First-principles data

Calculations on two H sitting in one O vacancy of amorphous In-Zn oxide having In:Zn = 1:3 (per-site values, averaged) with HSE06 (remark: a learned potential made the glass; not checked against measurements; the RPA puts such levels lower in energy) yield a transition level below conduction band (+2/0) of -0.80 eV and a transition level below conduction band (+2/0, after any downhill hop at each charge) of -0.73 eV.
Calculations on N occupying the oxygen site in amorphous 2:1:1 In-Ga-Zn oxide (O site, original bond lengths 1.84 Å (Ga), 1.86 Å (Zn), 2.14 Å (In)) with HSE06 (relaxed in HSE06) (remark: a learned potential made the glass; not checked against measurements, and a related check on crystals missed; one site in one model) yield a transition level below conduction band (0/-1) of 0.94 eV and a transition level above valence band (0/-1) of 1.52 eV.
Calculations on a single O2 molecule in an interstitial position in low-density (4.75 g/cm³) amorphous InGaZnO4 (site by a void, relaxed structure for q = 0: triplet O2, r(O–Zn) = 2.45 Å at one end, no O–metal bond at the other) with HSE06 (remark: a learned potential made the glass; not checked against measurements, and a related check on crystals missed; one site in one model; includes a lasting rearrangement of the glass) yield a transition level below conduction band (0/-2) of 0.28 eV, a transition level below conduction band (0/-1) of 0.59 eV and a transition level below conduction band (-1/-2) of -0.03 eV.
With r²SCAN+rVV10, we obtain for a single Al atom adsorbed on a suspended h-BN monolayer (remark: the conduction band edge is a weakly bound state; such values missed their lab check) a transition level below conduction band (+1/0) of 3.27 eV and a transition level below conduction band (0/-1) of 0.43 eV.
Calculations on interstitial O in amorphous In-Ga oxide (In:Ga = 1:1) (at a site where it rests at charge 0 as a peroxide ion, with O bonded to Ga at 1.96 Å, Ga at 2.01 Å, and O bonded to Ga at 1.89 Å) with HSE06 (remark: a learned potential made the glass; not checked against measurements, and a related check on crystals missed; the RPA puts such levels lower in energy; one site in one model) yield a transition level below conduction band (0/-2) of 0.92 eV.
Calculations on an O vacancy holding one H in amorphous In-Ga-Zn oxide (In:Ga:Zn = 5:1:6) (mean over 5 sites with 2 In + 2 Zn around the site) with HSE06 (remark: a learned potential made the glass; not checked against measurements; the RPA puts such levels lower in energy; leaves out sites that trap nothing; some of its traps are shallow in r2SCAN, and may ionise in a larger cell) yield a transition level below conduction band (+1/-1) of -0.86 eV and a transition level below conduction band (+1/-1, after any downhill hop at each charge) of -1.07 eV.
Calculations on oxygen interstitial (O_i) in a-In-Ga-Zn-O with In:Ga:Zn = 1:3:2 (peroxide site, bond lengths at q = 0: O(1)–Ga 1.87 Å, O(1)–Zn 2.03 Å, O(2)–Zn 2.13 Å, O(2)–In 2.20 Å) with HISS (remark: a learned potential made the glass; not checked against measurements, and a related check on crystals missed; one site in one model; includes a lasting rearrangement of the glass) yield a transition level below conduction band (0/-2) of 1.48 eV and a transition level above valence band (0/-2) of 2.29 eV.
With r2SCAN, we obtain for F occupying the oxygen site in amorphous 3:1:2 In-Ga-Zn oxide (site: O, original bonds: O–In 2.07 Å, O–In 2.13 Å, O–In 2.15 Å) (remark: a learned potential made the glass; not checked against measurements; one site in one model; the ion has left its site, so it's more like an interstitial near a neutral vacancy) a transition level below conduction band (+1/-1) of -1.06 eV.
Calculations on N occupying the oxygen site in amorphous 2:1:3 In-Ga-Zn oxide (at an O site with original Zn–O bonds of 1.94 and 1.97 Å and In–O bonds of 2.12 and 2.27 Å) with HSE06 (remark: a learned potential made the glass; not checked against measurements, and a related check on crystals missed; a single hole may be bound too weakly; one site in one model) yield a transition level below conduction band (+1/0) of 0.76 eV, a transition level below conduction band (0/-1) of 0.81 eV, a transition level above valence band (+1/0) of 1.46 eV and a transition level above valence band (0/-1) of 1.42 eV.
Calculations on F occupying the oxygen site in amorphous 3:2:1 In-Ga-Zn oxide (O site, defect-free cell: d(O–Ga) = 1.88 Å, d(O–Zn) = 1.98 Å, d(O–In) = 2.36, 2.58 Å) with DD-PBE0 (remark: a learned potential made the glass; not checked against measurements; one site in one model; includes a lasting rearrangement of the glass) yield a transition level below conduction band (+1/-1) of -0.24 eV.
Calculations on interstitial O in amorphous In-Ga oxide (In:Ga = 3:1) (at a site where it rests at charge 0 as a peroxide ion, with O bonded to In at 2.16 Å, In at 2.25 Å, In at 2.45 Å, and O bonded to Ga at 2.01 Å, In at 2.10 Å) with r2SCAN (remark: a learned potential made the glass; not checked against measurements, and a related check on crystals missed; a single hole may be bound too weakly; one site in one model; a lower form of another sort isn't counted) yield a transition level below conduction band (0/-1) of -0.09 eV, a transition level below conduction band (-1/-2) of 0.86 eV, a transition level above valence band (0/-1) of 1.36 eV and a transition level above valence band (-1/-2) of 0.41 eV.
Calculations on interstitial H in amorphous In-Ga-Zn oxide (In:Ga:Zn = 4:1:1) (174-atom sample no. 2) with HSE06 (relaxed in HSE06) (remark: a learned potential made the glass; not checked against measurements; the RPA puts such levels lower in energy) yield a transition level below conduction band (+1/-1, between each charge's most stable site, counting only the hydride at -1) of -1.00 eV and a transition level below conduction band (+1/-1, between each charge's most stable site) of -0.75 eV.
With HISS, we obtain for N occupying the oxygen site in amorphous 2:3:1 In-Ga-Zn oxide (first coordination shell of the O site before defect formation: Ga 1.91 Å, Zn 1.95 Å, Zn 1.98 Å, In 2.20 Å) (remark: a learned potential made the glass; not checked against measurements, and a related check on crystals missed; a single hole may be bound too weakly; one site in one model; includes a lasting rearrangement of the glass) a transition level below conduction band (+1/0) of 1.31 eV and a transition level above valence band (+1/0) of 2.35 eV.
Calculations on an interstitial O2 in amorphous InGaZnO_x (In:Ga:Zn = 5:1:3) (void-adjacent site whose q = 0 configuration is triplet O2 with neither O metal-bound) with HISS (remark: a learned potential made the glass; not checked against measurements, and a related check on crystals missed; one site in one model; includes a lasting rearrangement of the glass) yield a transition level below conduction band (0/-2) of 0.51 eV and a transition level below conduction band (-1/-2) of 0.17 eV.
Calculations on N occupying the oxygen site in amorphous 1:1:2 In-Ga-Zn oxide (O site coordinated by two Zn (1.98, 2.13 Å) and two In (2.11, 2.21 Å) in the pristine host) with HISS (remark: a learned potential made the glass; not checked against measurements, and a related check on crystals missed; one site in one model) yield a transition level below conduction band (+1/-1) of 1.32 eV and a transition level above valence band (+1/-1) of 2.01 eV.
With r2SCAN, we obtain for a substitutional nitrogen impurity (N_O) in an amorphous oxide of In and Zn in the atomic ratio 1:1 (O site with d(O–Zn) = 1.96 Å and d(O–In) = 2.02, 2.14 Å in the defect-free cell) (remark: a learned potential made the glass; not checked against measurements, and a related check on crystals missed; the RPA puts such levels lower in energy; one site in one model) a transition level below conduction band (+1/-1) of 0.18 eV.
Calculations on the self-trapped-hole peroxide state (q = +2) in a-In-Ga-Zn-O with In:Ga:Zn = 1:4:1 (localized within a few Å of an O site at the valence band maximum, originally coordinated by Ga, In and Zn at 1.80, 2.07 and 2.09 Å, respectively) with r2SCAN (remark: a learned potential made the glass; not checked against measurements, and a related check on crystals missed; one site in one model; includes a lasting rearrangement of the glass) yield a transition level below conduction band (+2/0) of 1.67 eV and a transition level above valence band (+2/0) of 0.11 eV.
With DD-PBE0, we obtain for (O2)_i in a-InZnO (In:Zn = 2:1) (site by a void, relaxed structure for q = 0: triplet O2, r(O–In) = 2.56 Å at one end, no O–metal bond at the other) (remark: a learned potential made the glass; not checked against measurements, and a related check on crystals missed; one site in one model) a transition level below conduction band (0/-2) of 0.61 eV, a transition level below conduction band (0/-1) of 0.46 eV and a transition level below conduction band (-1/-2) of 0.75 eV.
Calculations on the self-trapped-hole peroxide state (q = +2) in a-In-Ga-Zn-O with In:Ga:Zn = 2:1:2 (on atoms no more than a few Å from an O site at the VB top that originally had In–O bonds of 2.02 and 2.08 Å and one Zn–O bond of 2.14 Å) with HISS (remark: a learned potential made the glass; not checked against measurements, and a related check on crystals missed; one site in one model; includes a lasting rearrangement of the glass) yield a transition level below conduction band (+2/0) of 1.85 eV and a transition level above valence band (+2/0) of 1.30 eV.
Calculations on F occupying the oxygen site in amorphous 3:1:1 In-Ga-Zn oxide (O site, original bond lengths 2.00 Å (Ga) and 2.19, 2.32, 2.34 Å (In)) with DD-PBE0 (remark: a learned potential made the glass; not checked against measurements; one site in one model) yield a transition level below conduction band (+1/-1) of -0.41 eV.
With HISS, we obtain for a substitutional nitrogen impurity (N_O) in an amorphous oxide of In and Ga in the atomic ratio 2:1 (at an O site with original Ga–O bonds of 1.87 and 1.89 Å and In–O bonds of 2.41 and 2.47 Å) (remark: a learned potential made the glass; not checked against measurements, and a related check on crystals missed; one site in one model) a transition level below conduction band (+1/-1) of 1.82 eV and a transition level above valence band (+1/-1) of 1.54 eV.
Calculations on oxygen interstitial (O_i) in a-In-Ga-Zn-O with In:Ga:Zn = 10:1:1 (site that forms a peroxide in charge state 0, with one O bonded to In at 2.12 Å and Ga at 2.15 Å and the other to In at 2.17 and 2.18 Å) with HISS (remark: a learned potential made the glass; not checked against measurements, and a related check on crystals missed; a single hole may be bound too weakly; one site in one model; a lower form of another sort isn't counted) yield a transition level below conduction band (0/-1) of 0.80 eV, a transition level below conduction band (-1/-2) of 1.34 eV, a transition level above valence band (0/-1) of 2.11 eV and a transition level above valence band (-1/-2) of 1.57 eV.
Calculations on the interstitial O2 molecule in In2O3 (amorphous) (sites beside voids, averaged) with r2SCAN (remark: a learned potential made the glass; not checked against measurements, and a related check on crystals missed) yield a transition level below conduction band (0/-2) of 0.15 eV, a transition level below conduction band (0/-1) of 0.22 eV and a transition level below conduction band (-1/-2) of 0.06 eV.
Calculations on O at an interstitial site in amorphous In-Zn oxide (In:Zn = 1:5 at. ratio) (at a site where it rests at charge 0 as a peroxide ion, with O bonded to In at 2.16 Å, In at 2.21 Å, and O bonded to Zn at 1.97 Å, Zn at 2.00 Å) with HSE06 (relaxed in HSE06) (remark: a learned potential made the glass; not checked against measurements, and a related check on crystals missed; one site in one model; a lower form of another sort isn't counted) yield a transition level below conduction band (0/-1) of 0.46 eV, a transition level below conduction band (-1/-2) of 1.13 eV, a transition level above valence band (0/-1) of 1.55 eV and a transition level above valence band (-1/-2) of 0.89 eV.
With HSE06, we obtain for a substitutional nitrogen impurity (N_O) in an amorphous oxide of In and Zn in the atomic ratio 1:2 (at an O site originally bonded to Zn at 1.93 Å, Zn at 2.07 Å, Zn at 2.07 Å, Zn at 2.15 Å, Zn at 2.16 Å) (remark: a learned potential made the glass; not checked against measurements, and a related check on crystals missed; a single hole may be bound too weakly; one site in one model) a transition level below conduction band (+1/0) of 0.50 eV, a transition level below conduction band (0/-1) of 0.87 eV, a transition level above valence band (+1/0) of 1.51 eV and a transition level above valence band (0/-1) of 1.15 eV.
Calculations on V_O in a-Ga-Zn-O (Ga:Zn = 5:1) (sample #8, 174 atoms) with HSE06 (remark: a learned potential made the glass; not checked against measurements; the RPA puts such levels lower in energy) yield a transition level below conduction band (+2/0, between each charge's most stable site) of 0.19 eV.
Calculations on a substitutional nitrogen impurity (N_O) in an amorphous oxide of Ga and Zn in the atomic ratio 1:5 (O site, original bond lengths 1.82 Å (Ga) and 1.94, 2.07, 2.11 Å (Zn)) with HISS (remark: a learned potential made the glass; not checked against measurements, and a related check on crystals missed; a single hole may be bound too weakly; one site in one model; includes a lasting rearrangement of the glass) yield a transition level below conduction band (+1/0) of 1.19 eV, a transition level below conduction band (0/-1) of 1.61 eV, a transition level above valence band (+1/0) of 2.27 eV and a transition level above valence band (0/-1) of 1.85 eV.
With HSE06, we obtain for N occupying the oxygen site in amorphous 4:2:3 In-Ga-Zn oxide (O site with d(O–Ga) = 1.85 Å and d(O–In) = 2.09, 2.14 Å in the defect-free cell) (remark: a learned potential made the glass; not checked against measurements, and a related check on crystals missed; a single hole may be bound too weakly; one site in one model) a transition level below conduction band (+1/0) of 1.15 eV and a transition level above valence band (+1/0) of 1.06 eV.